First-principles data

[r²SCAN] La₅Sc₄In₄ (I4/m, #87): electron occupation of the 5d subshell per lanthanum atom = 2.1, occupied La 5d band centre relative to EF = -1.14 eV, electron occupation of the 4f subshell per lanthanum atom = 0.1, occupied La 4f band centre relative to EF = -0.75 eV, electron occupation of the 3d subshell per scandium atom = 1.7, occupied Sc 3d band centre relative to EF = -1.04 eV